| compound | system | method | remark | core-level Ru 3d5/2 binding-energy shift (relative to the substrate's own line) [eV] |
|---|---|---|---|---|
| pristine RuAl (110) facet | surface Ru atom (bonded to H, 6 Al and 4 Ru, and to C and In of the adsorbate; 0.2 Å above the adsorbate-free surface's top heavy atom; one of 2 alike) beside intact adsorbed InMe3, surface coverage 1.00 nm⁻² | PBEsol ΔSCF on r2SCAN+rVV10 geometries | its lab check passed, but had no case like this; at best metastable, as a reacted form is lower | 0.25 |